First-principles data

We ran RPBE//rev-vdW-DF2 on the reaction Ni(CO)4(g) + 4 SiH3Cl(g) → NiSi2(s) + 2 SiCl2(g) + 4 CO(g) + 6 H2(g) (remark: this method missed its lab check, putting depositions too far uphill) and found that its electronic reaction energy is 4.26 eV, its reaction free energy with each gas at 1 bar (200 °C) is -0.34 eV, its reaction free energy with each gas at 1 bar (300 °C) is -1.19 eV and its reaction free energy with each gas at 1 bar (400 °C) is -2.05 eV.
We ran rev-vdW-DF2 on r²SCAN+rVV10 geometries on the reaction Si-CH3 + H2O → Si-OH + CH4 of one molecule with one Si-CH3 bond in amorphous SiC:H with a hydrogen content of 42 at.% (simulation cell Si40C44H60) (single 1.85 Å bond chosen for low ETS, 4 C around the attacked Si, 3 H and 1 Si around the leaving C, whose other bonds make 105°, 111° and 116° with this one) (remark: not checked against measurements; the glass is a bond-switching model) and found that its energy of the molecule beside the bond before it reacts (relative to the free gas and the empty glass) is -0.43 eV.
We ran r2SCAN meta-GGA on a B_i center in Ge (in the q = +1 charge state) and found that its distance from B to Ge (the 2 nearest Ge) is 2.15 Å, its stretching force constant between B and Ge (the 2 nearest Ge) is 5.9 eV/Å², its distance from B to Ge (the 3rd to 5th nearest Ge) is 2.35 Å and its stretching force constant between B and Ge (the 3rd to 5th nearest Ge) is 1.7 eV/Å².
We ran DFT (PBEsol) on SiO2 [P3_121, no. 152] (α-quartz type, under purely uniaxial tensile stress along [2-1-13]) (remark: the indices depend on the axes' setting, which may be turned 180° about c from the usual one) and found that its true tensile stress (at 1% tensile strain) is 0.89 GPa, its true tensile stress (at 2.5% tensile strain) is 2.17 GPa, its true tensile stress (at 3.8% tensile strain) is 3.15 GPa, its true tensile stress (at 5% tensile strain) is 4.07 GPa, its true tensile stress (at 5.6% tensile strain) is 4.45 GPa and its true tensile stress (at 6.2% tensile strain) is 4.67 GPa.
When gaseous CH3CH2CHNHCH(CH3)CH2CH3 is calculated with ωB97M-V//ωB97X-D3(BJ) (remark: not checked against measurements; the ion is at best metastable), the adiabatic electron affinity is -0.25 eV.
When an O atom (bonded to 3 In at 2.04 to 2.13 Å) in reduced-density amorphous InGaZnO4 (ρ = 5.53 g cm⁻³) (defect-free, melt-quenched sample 7) is calculated with HSE06 on r²SCAN geometries (remark: such values missed their lab check; a learned potential made the glass), the quadrupole coupling C_Q of ¹⁷O is 5.31 MHz.
When a wurtzite-phase GaN (0001) layer between two grounded N-terminated NbN (111) contacts (MFM stack with abrupt interfaces, single-domain FE of 8 cation layers, rock-salt-phase NbN strained to the FE lattice) is calculated with r²SCAN+rVV10 (remark: this method missed its lab check; includes any change in the interface's bonding), the change in the electron barrier on polarization switching (pointing away from the electrode minus toward it) is 0.44 eV, the change in the electron barrier on polarization switching (pointing away from the electrode minus toward it, scaled to a thick film) is 0.44 eV and the effective screening length is 0.015 Å.
When a Cl atom (bonded to 3 Cu of the surface) of the adsorbed product of the step MoCl5 → MoCl4* + Cl* on clean (111) surface of copper (at a coverage of 1.14/nm²) is calculated with r²SCAN+rVV10 (remark: the product may have lower forms), the shortest bond length Cl-Cu (to the surface) is 2.34 Å, the longest bond length Cl-Cu (to the surface) is 2.36 Å and the height above the adsorbate-free surface's top heavy atom is 1.9 Å.